First-principles data

r2SCAN run on La2Co2Zn3 (C2/m) finished: elastic stiffness C44 = 35.0 GPa, elastic stiffness C55 = 26.0 GPa, elastic stiffness C66 = 12.1 GPa, elastic stiffness C15 = 0.5 GPa, elastic stiffness C25 = -0.2 GPa, elastic stiffness C35 = -1.4 GPa
r2SCAN run on ZnPO3F (P-1) finished: elastic stiffness C11 = 127 GPa, elastic stiffness C12 = 32.8 GPa, elastic stiffness C13 = 28.1 GPa, elastic stiffness C22 = 72.6 GPa, elastic stiffness C23 = 15.6 GPa, elastic stiffness C33 = 25.0 GPa